Simulation summary

| Crystal | System | Functional | Remark | High-frequency dielectric constant perpendicular to the c axis | ε_zz^∞ (z ∥ c) |
|---|---|---|---|---|---|
| La-doped wurtzite Al0.75Sc0.25N with La on 16.7% of cation sites | (0001) film at -3% biaxial strain, one quasi-random Al28Sc12La8N48 cell | LDA | the same calculation in r2SCAN+rVV10 missed its lab check | 6.30 | 6.43 |
| Be/Ti co-substituted wurtzite AlN with cation-site fractions of 8.33% Be and 8.33% Ti | stress-free, one quasi-random Al40Be4Ti4N48 cell | r2SCAN | the same calculation in r2SCAN+rVV10 missed its lab check | 4.60 | 4.95 |
| Mg/Ti co-substituted wurtzite GaN with cation-site fractions of 12.5% Mg and 12.5% Ti | stress-free, one quasi-random Ga36Mg6Ti6N48 cell | r2SCAN+rVV10 | this method missed its lab check | 5.70 | 5.96 |
| Li/V co-substituted wurtzite AlN with cation-site fractions of 4.17% Li and 4.17% V | stress-free, one quasi-random Al44Li2V2N48 cell | r2SCAN+rVV10 | this method missed its lab check | 4.56 | 4.83 |
| La-doped wurtzite AlN with La on 8.33% of cation sites | stress-free, one quasi-random Al44La4N48 cell | r2SCAN+rVV10 | this method missed its lab check | 4.67 | 4.82 |
| Sc-doped wurtzite GaN with Sc on 16.7% of cation sites | (0001) film at -1% biaxial strain, one quasi-random Ga40Sc8N48 cell | LDA | the same calculation in r2SCAN+rVV10 missed its lab check | 5.87 | 6.09 |
| wurtzite AlN with C on 4.17% of the anion sites and O on 4.17% of the anion sites | stress-free, Al48C2N44O2 cell | LDA | the same calculation in r2SCAN+rVV10 missed its lab check | 4.51 | 4.75 |
| wurtzite Al0.67Sc0.33N in which Mg replaces 2.08% of the cations and O replaces 2.08% of the anions | stress-free, one quasi-random Al31Sc16MgN47O cell | LDA | the same calculation in r2SCAN+rVV10 missed its lab check | 5.33 | 5.62 |
| Ca/Hf co-substituted wurtzite Al0.67Sc0.33N with cation-site fractions of 2.08% Ca and 2.08% Hf | stress-free, one quasi-random Al30Sc16HfCaN48 cell | LDA | the same calculation in r2SCAN+rVV10 missed its lab check | 5.46 | 5.77 |
| B-doped wurtzite GaN with B on 16.7% of cation sites | (0001) film at +3% biaxial strain, one quasi-random Ga40B8N48 cell | PBEsol | the same calculation in r2SCAN+rVV10 missed its lab check | 6.10 | 6.00 |
| wurtzite AlN with Sc on 41.7% of the cation sites | (0001) film at +2% biaxial strain, one quasi-random Al28Sc20N48 cell | r2SCAN | the same calculation in r2SCAN+rVV10 missed its lab check | 5.18 | 5.50 |
| Sr/Hf co-substituted wurtzite GaN with cation-site fractions of 12.5% Sr and 12.5% Hf | stress-free, one quasi-random Ga36Sr6Hf6N48 cell | HSE06 | the same calculation in r2SCAN+rVV10 missed its lab check | 5.46 | 5.57 |